First-principles data

Ca2IrH4 (I4/mmm); r2SCAN; resistivity at 300 K 33.0 μΩ cm
Li$_2$IBr (I$\bar{4}$2d, no. 122); r2SCAN; density 3.18 g/cm³; energy above competing phases 8 meV/atom; cohesive energy 2.99 eV/atom
SnNb$_6$Sb (Pm$\bar{3}$, no. 200), (2 2 1)-oriented surface; r2SCAN; work function 3.86 eV
Mo$_3$BaN$_6$ (P6$_3$22, no. 182); r2SCAN; contrast of the reflectance between polarisations at 555 nm 14 points